DFT results

Within harmonic transition-state theory on RPBE//rev-vdW-DF2, the reaction cyclo[CH(SiCl)CHCHCHCH]* → cyclo[CH(Si)CHCHCHCH]* + Cl* on Ni/Si-terminated NiSi(010) (axes b < a < c) (remark: a lower minimum than the products' lies just after the saddle) is found to have a log10(k_rev/s⁻¹) at 300 °C, per site at unit coverages of 11.7.
A Ru dopant on a Zr site (Ru_Zr) in baddeleyite (zirconia) was studied in hybrid DFT (HSE06) (remark: a charge may not be stable; the carriers may be the host's own), where its maximum stable charge state equals 3 e.